Calculated properties

1. tetragonal Cu2LiSbS4 (space group I-42m): DFT-PBEsol enthalpy of formation -0.45 eV per atom
2. monoclinic Bi2Se3S (space group Cm): SevenNet-0+D3(BJ) (machine-learned potential) enthalpy of formation -0.37 eV per atom
3. orthorhombic Sn2InCu4Sb (space group Pmm2): DFT-HSE06 enthalpy of formation 0.03 eV per atom
4. monoclinic VHf2Te6 (space group C2/m): r2SCAN+D3(BJ) (remark: doubtful: it includes the strain energy of another functional's geometry) enthalpy of formation -0.78 eV per atom
5. cubic URb2Br6 (space group Fm-3m): DFT-PBEsol enthalpy of formation -1.64 eV per atom
6. monoclinic PtHfSSe3 (space group Pm): rVV10 enthalpy of formation -0.81 eV per atom
7. cubic perovskite TiCaO3: MACE-MPA-0 (machine-learned potential) enthalpy of formation -3.23 eV per atom [experimental value: TiCaO3 (Pnma): formation enthalpy -1658.5 kJ/mol (298 K)]
8. monoclinic Bi2ZnMgPd8Mn4 (space group C2/m): DFT-PBEsol enthalpy of formation -0.23 eV per atom
9. triclinic C10H12N2O8Te2 (space group P-1): rVV10 enthalpy of formation -0.31 eV per atom
10. tetragonal Hf5Se4 (space group I4/m): SevenNet-l3i5 (machine-learned potential) enthalpy of formation -1.01 eV per atom
11. WAg12 (space group Im-3): SevenNet-l3i5 (machine-learned potential) enthalpy of formation 0.38 eV per atom
12. Rb2Ag2HfSe4 (space group C222): revTPSS (remark: doubtful: it includes the strain energy of another functional's geometry) enthalpy of formation -0.96 eV per atom
13. rhombohedral VBSe (space group R-3m): rVV10 enthalpy of formation -0.66 eV per atom
14. Zr3WN6 (space group Cmc21): DFT-PBEsol enthalpy of formation -1.36 eV per atom
15. tetragonal Co2YAs2 (space group I4/mmm): DFT-HSE06 enthalpy of formation -0.74 eV per atom
16. tetragonal CrHfN (space group P4/nmm): DFT-PBEsol enthalpy of formation -1.20 eV per atom